Calculated properties

Q: What does r2SCAN+rVV10 give for cubic KCl (100)/tetragonal CoF2 (100), lattice match 2?
A: The work of separation is 0.298 J/m2, the minimum interfacial distance is 2.50 Å and the interfacial dipole is -1.39 eV.

When Fe on ZrO2 is measured, the work of adhesion is 1.37 J/m² (liquid metal, in Ar + H2, sessile drop contact angle).
Q: What does r2SCAN+rVV10 give for the ZrO2 (−111) (baddeleyite structure)–Fe (110) interface (remark: this method failed a lab check: a work of adhesion's change between two substrates)?
A: The work of separation is 1.67 J/m2, the work of adhesion (limited to the metal's work of cohesion) is 1.67 J/m2 and the Young's contact angle is 114 °.

Q: What does r2SCAN+rVV10 give for hexagonal BN (0001)/hexagonal BaTiSi3O9 (0001)?
A: The work of separation is 0.317 J/m2, the minimum interfacial distance is 1.56 Å and the interfacial dipole is 0.212 eV.

Task: estimate the r2SCAN+rVV10 result for trigonal MgBr2 (0001)/hexagonal WS2 (0001).
Answer: work of separation 0.238 J/m2, minimum interfacial distance 3.54 Å and interfacial dipole -0.119 eV

Task: estimate the r2SCAN+rVV10 result for TiO2 (100) [P42/mnm]/orthorhombic SrSi6N8 (100).
Answer: work of separation 3.30 J/m2, minimum interfacial distance 1.65 Å and interfacial dipole -0.791 eV

Task: estimate the r2SCAN+rVV10 result for cubic Nb3Pt (100)/orthorhombic ZnSiN2 (010) (remark: this method failed a lab check: work of separation).
Answer: work of separation 3.45 J/m2

Q: What does r2SCAN+rVV10 give for cubic MgAl2O4 (110)/tetragonal BaTiO3 (110)?
A: The work of separation is 2.73 J/m2, the minimum interfacial distance is 1.83 Å and the interfacial dipole is 0.524 eV.

Q: What does r2SCAN+rVV10 give for cubic CdTe (110)/rhombohedral CdCl2 (0001)?
A: The work of separation is 0.143 J/m2, the minimum interfacial distance is 3.71 Å and the interfacial dipole is 0.0535 eV.

Task: estimate the r2SCAN+rVV10 result for Pnma LaScO3(100) on R3m BaTiO3(11-20).
Answer: work of separation 2.77 J/m2, minimum interfacial distance 2.00 Å and interfacial dipole -0.0647 eV

Task: estimate the r2SCAN+rVV10 result for Im-3m Na(111) on R-3m CdCl2(0001) (remark: this method failed a lab check: work of separation).
Answer: work of separation 0.277 J/m2

Task: estimate the r2SCAN+rVV10 result for Fm-3m SrCl2(111) on R-3m Bi2Se3(0001).
Answer: work of separation 0.164 J/m2, minimum interfacial distance 3.44 Å and interfacial dipole -0.0421 eV

Q: What does r2SCAN+rVV10 give for cubic Ta (110)/monoclinic TaAs2 (20-1), lattice match 2?
A: The work of separation is 4.22 J/m2, the minimum interfacial distance is 2.52 Å and the contact potential difference is -0.201 eV.

Q: What does r2SCAN+rVV10 give for cubic Al (111)/trigonal La2O3 (0001), lattice match 3 (remark: this method failed a lab check: work of separation)?
A: The work of separation is 0.984 J/m2.

Task: estimate the r2SCAN+rVV10 result for cubic ZnSe (110)/rhombohedral Bi2Se3 (0001), lattice match 2.
Answer: work of separation 0.199 J/m2, minimum interfacial distance 3.37 Å and interfacial dipole -0.0351 eV

Q: What does r2SCAN+rVV10 give for cubic Au (111)/tetragonal TiAl (101)?
A: The work of separation is 3.41 J/m2, the minimum interfacial distance is 2.72 Å and the contact potential difference is 0.980 eV.

Task: estimate the r2SCAN+rVV10 result for orthorhombic Co2Si (100)/cubic C (100) (remark: this method failed a lab check: work of separation).
Answer: work of separation 4.68 J/m2

Q: What does r2SCAN+rVV10 give for cubic CaS (100)/tetragonal ZnAl2Se4 (001), lattice match 2?
A: The work of separation is 0.633 J/m2, the minimum interfacial distance is 2.40 Å and the interfacial dipole is -2.54 eV.

Q: What does r2SCAN+rVV10 give for Cmcm Nb2B3(010) on P63mc AlN(10-10) (remark: this method failed a lab check: work of separation)?
A: The work of separation is 2.68 J/m2.

Task: estimate the r2SCAN+rVV10 result for Fm-3m PbTe(100) on I41/a SrMoO4(112).
Answer: work of separation 0.395 J/m2, minimum interfacial distance 2.81 Å and interfacial dipole 0.0132 eV

Task: estimate the r2SCAN+rVV10 result for Pm-3m CsCl(110) on Immm Sr2PdO3(001).
Answer: work of separation 0.531 J/m2, minimum interfacial distance 2.87 Å and interfacial dipole 0.0250 eV

Q: What does r2SCAN+rVV10 give for cubic NaBr (110)/orthorhombic RbO (011), lattice match 3?
A: The work of separation is 0.246 J/m2, the minimum interfacial distance is 2.21 Å and the interfacial dipole is 0.665 eV.

Q: What does r2SCAN+rVV10 give for cubic SrO (100)/tetragonal SrMoO4 (001)?
A: The work of separation is 0.771 J/m2, the minimum interfacial distance is 2.49 Å and the interfacial dipole is -1.32 eV.

Q: What does r2SCAN+rVV10 give for hexagonal ZrTe (10-10)/cubic ZnS (100) (remark: this method failed a lab check: work of separation)?
A: The work of separation is 0.483 J/m2.

Q: What does r2SCAN+rVV10 give for cubic HfO2 (111)/monoclinic MnPS3 (001)?
A: The work of separation is 0.408 J/m2, the minimum interfacial distance is 3.29 Å and the interfacial dipole is 0.519 eV.